[PBE] lithium silver chloride (Li4AgCl5) (space group R-3m), +1% uniaxial strain along [11-20]: strain energy per atom = 0.180 meV/atom, tension-positive uniaxial stress = 0.403 GPa
[PBE] Co4InP (space group P-6m2): DOS near EF (about ±0.2 eV) = 1.525 states/eV per atom, degree of spin polarisation around EF = -50.01 %, maximum local spin moment = 1.170 μ_B
[GFN1-xTB (tight binding)] tungsten disulfide, 2D sheet: average electron effective mass = 0.39 m0
[r2SCAN] tantalum niobium nitride (TaNb2N3) (space group C2/m), at 10 GPa: maximum first-shell bond length around tantalum = 2.175 Å, relative volume change = -3.064 %
[PET-OMat-S (machine-learned potential)] niobium disulfide (space group P63mc) (remark: doubtful: it includes the strain energy of another functional's geometry): formation energy per atom = -0.97 eV atom⁻¹; vs measured: NbS2 (phase not stated): formation enthalpy = -356 kJ/mol (298.15 K)
[LDA] potassium silver sulfide (K5AgS3) (space group P-62m) (remark: without LO-TO splitting): maximum zone-center phonon frequency (no LO-TO splitting) = 271 cm^-1
[PBE] bismuth iron aluminum oxide (Bi2FeAlO6) (space group C2/m) (remark: doubtful): maximum local spin moment = 2.164 μ_B
[PBE] Cs2SnICl5 (space group I4mm), +1.5% biaxial strain in the (100) plane: volume = 38.0 Å³ per atom